Computed values

[LAK on r²SCAN geometries] F-43m ZnTe containing 2.8×10²⁰ cm⁻³ of Ga_Zn defects (1.56% of Zn sites), periodically arranged neutral impurities, cell dimensions from r2SCAN+rVV10 for the undoped crystal, no spin-orbit interaction (remark: not checked against measurements; the conduction band edge is ill-defined): shift on doping of the lowest level into which the conduction band edge splits (minority spin) = -0.235 eV, spectral weight of the lowest level into which the conduction band edge splits (minority spin) = 28 %, shift on doping of the second-lowest level into which the conduction band edge splits (minority spin) = 0.050 eV, spectral weight of the second-lowest level into which the conduction band edge splits (minority spin) = 70 %
[HSE06 on r²SCAN geometries] ZnO:Mo (P63mc, [Mo] = 2.6×10²¹ cm⁻³, 6.25% of Zn sites), neutral dopants in periodic images, cell of undoped host at r2SCAN, C_s, no SOC (remark: not checked against measurements; another form is close in energy, and other methods may prefer it; the conduction band edge is ill-defined): shift on doping of the lowest level into which the conduction band edge splits (majority spin) = -0.535 eV, spectral weight of the lowest level into which the conduction band edge splits (majority spin) = 70 %, shift on doping of the second-lowest level into which the conduction band edge splits (majority spin) = 0.180 eV, spectral weight of the second-lowest level into which the conduction band edge splits (majority spin) = 22 %
[r2SCAN] S-doped 4H-SiC (P6₃mc, 1.3×10²¹ cm⁻³, 2.78% of C sites substituted), ordered neutral dopant array, h-type site with 4 silicon neighbours, undoped r2SCAN cell, mirror (m) site symmetry, no spin-orbit coupling (remark: not checked against measurements; another form is close in energy, and other methods may prefer it; the conduction band edge is ill-defined): shift on doping of the lowest level into which the conduction band edge splits = -0.677 eV, spectral weight of the lowest level into which the conduction band edge splits = 35 %, shift on doping of the second-lowest level into which the conduction band edge splits = -0.066 eV, spectral weight of the second-lowest level into which the conduction band edge splits = 44 %, shift on doping of the third-lowest level into which the conduction band edge splits = 0.457 eV, spectral weight of the third-lowest level into which the conduction band edge splits = 16 %
[HSE06 on r²SCAN geometries] GaAlAs2 (P-4m2) at a substitutional C doping level of 1.4×10²¹/cm³ (6.25% of As positions), ordered alloy phase, periodic dopants in the neutral charge state, undoped r2SCAN lattice vectors, spin-orbit effects omitted (remark: not checked against measurements): shift on doping of the lowest level into which the conduction band edge splits = -0.053 eV, spectral weight of the lowest level into which the conduction band edge splits = 47 %, shift on doping of the second-lowest level into which the conduction band edge splits = 0.100 eV, spectral weight of the second-lowest level into which the conduction band edge splits = 49 %